First-principles data

formula & symmetry & system & functional & result \\
\hline
MnB$_{2}$O$_{4}$ & I422 & double counting: following, kelvin: 600 & PBEsol+DMFT at 600 K & smaller of the magnetic-ion shares of the valence and conduction band edge states in DMFT, taken as 0 when no gap exists or a wide band sets it 0.0 %; DMFT average long-lived local moment per Mn atom 4.9 μB \\
LiMn$_{4}$CrO$_{6}$ & C2 & double counting: following, kelvin: 600 & PBEsol+DMFT at 600 K & smaller of the magnetic-ion shares of the valence and conduction band edge states in DMFT, taken as 0 when no gap exists or a wide band sets it 42 %; DMFT average long-lived local moment per Mn atom 4.8 μB \\
Ag2MnGaTe4 & I-4 & double counting: fixed, kelvin: 600 & PBEsol+DMFT at 600 K with a fixed double counting & smaller of the magnetic-ion shares of the valence and conduction band edge states in DMFT, taken as 0 when no gap exists or a wide band sets it 0.0 % \\
LaFe$_{4}$Sb$_{12}$ & Im$\bar{3}$ & double counting: fixed, kelvin: 600 & PBEsol+DMFT at 600 K with a fixed double counting & smaller of the magnetic-ion shares of the valence and conduction band edge states in DMFT, taken as 0 when no gap exists or a wide band sets it 0.0 % \\